According to PBEsol, the (110) surface of SrLa2 (I4/mmm) (10.6 Å film) has a γ$_{surf}$ of 0.7 J/m^2.
According to r2SCAN, Y3PS2 (P-3m1) has a mean density of states in a window of roughly ±0.4 eV centred on E$_F$ of 0.351 states/eV per atom.
According to r2SCAN, a neutral H interstitial in Ca2Pd3Bi (R-3m) (24-atom cell) has a mean density of states in a window of roughly ±0.4 eV centred on E$_F$ of 0.415 states/eV per atom.
At the r²SCAN+D3(BJ)-ATM level, the (101) surface of TiAu2 (I4/mmm) (12.7 Å film) shows a mean density of states in a window of roughly ±0.2 eV centred on E$_F$ of 0.580 states/eV per atom, a near-E$_F$ spin polarization of 19.73 % and a largest on-site spin moment of 0.658 μ_B.
According to HSEsol, a (110) film of HfPd2Sn (about 9 Å thick, with Mg for the outermost Hf) has a theoretical E$_{gap}$ of 0.0 eV.
According to PBEsol, an iron-for-vanadium substitution (Fe$_{\mathrm{V}}$) in trigonal Zr$_2$VCN$_2$ (P3m1, trigonal) (substituted fraction x = 1/4) has an energy of substitution of 2.2 eV.
According to HSE06, a neutral missing bromine atom (VBr) (site 2 of 2) in rhombohedral ordered K$_{0.5}$Na$_{0.5}$SrBr$_3$ (R3, rhombohedral) (30-site supercell, all Δμ = 0 relative to the elemental phases) has a defect formation energy of 4.3 eV.
According to HSE06, the (100) surface of SrAu2Al2 (I4/mmm) (8.6 Å film) has a workfunction of 3.7 eV.
According to PBEsol, a neutral aluminum-on-lanthanum antisite (AlLa) in tetragonal La$_2$Pd$_4$AuAl$_3$ (P$\bar{4}$m2, tetragonal) (40-site supercell, all Δμ = 0 relative to the elemental phases) has a defect formation energy of 1.8 eV.
According to r2SCAN, cubic Ca$_2$PtPd (Fm$\bar{3}$m, cubic) has a mean atomic volume of 21 Å3/atom.
According to PET-MAD-S 1.6 (machine-learned potential), Ag2SnS2Se (Cmc21) has a min. optical phonon freq. at Γ (imag. as negative) of 17.90 cm⁻¹.
At the r2SCAN level, the (100) surface of Fr2RbNbTe4 (I-42m) (18.4 Å film) (remark: doubtful: the cells may differ in a second way, such as a distortion that only some of them made, so their differences needn't come from the stated change) shows a γ$_{surf}$ of 0.1 J/m^2.
At the PBEsol level, a neutral Rh vacancy (4-fold site) in Sc2Rh5AlB2 (P4/mbm) (40-atom cell, from the pure elements) shows a defect formation energy of 2.8 eV.
According to PBEsol, cubic K$_3$GaH$_6$ (Fm$\bar{3}$m, cubic) has a mean atomic volume of 15 Å3/atom.
At the HSE06 level, the (10$\bar{1}$0) rhombohedral Sc$_4$IrCu$_2$Al surface (R$\bar{3}$m, rhombohedral) (4.0 Å thick film) shows a mean density of states in a window of roughly ±0.2 eV centred on E$_F$ of 0.709 states/eV per atom.
At the PBEsol+D3 level, the (100) orthorhombic ordered Cd$_{0.6}$Hg$_{0.4}$Te surface (Imm2, orthorhombic) (6.9 Å thick film) shows a theoretical E$_{gap}$ of 1.4 eV.
At the PET-OMat-S (machine-learned potential) level, Sb2AsTe2 (C2/m) (remark: doubtful: it includes the strain energy of another functional's geometry) shows an E$_{form}$ of 0.0 eV atom⁻¹.
At the r2SCAN level, Ag substituting for Au (6-fold site) in Au7InSn2Sb2 (Fmmm) (1 in 14) shows a unit cell dimension a of 5.831 Å, a lattice parameter b of 5.838 Å, a length of lattice vector c of 32.66 Å, a mean dopant–neighbour distance over the 6 closest atoms of 2.861 Å and a ΔV$_{atom}$/V$_{atom}$ of 0.340 %.
At the TM level, a (010) film of Ir2Pt (about 12 Å thick, with Co for the outermost Ir) shows a mean density of states in a window of roughly ±0.2 eV centred on E$_F$ of 1.211 states/eV per atom, a near-E$_F$ spin polarization of 3.50 % and a largest on-site spin moment of 1.941 μ_B.
According to r2SCAN, orthorhombic BaCu$_2$InSe$_2$S$_2$ (Fmm2, orthorhombic) has a mean atomic volume of 24 Å3/atom.
At the HSE06 level, a neutral silicon interstitial (Si$_{\mathrm{i}}$) in monoclinic Ga$_3$SiCN$_3$ (Pm, monoclinic) (32-site supercell, all Δμ = 0 relative to the elemental phases) shows a defect formation energy of 8.8 eV.
According to HSE06, orthorhombic ordered AlAs$_{0.5}$Sb$_{0.5}$ (Fdd2, orthorhombic) has a theoretical E$_{gap}$ of 1.9 eV.
At the PBEsol level, the (110) tetragonal silver aluminate surface (I$\bar{4}$2d, tetragonal) (10.5 Å thick film) shows an ionization potential of 6.1 eV.
According to HISS, the (100) surface of Au4In2SnSb (I4/mmm) (5.6 Å film) (remark: doubtful) has a workfunction of 4.5 eV.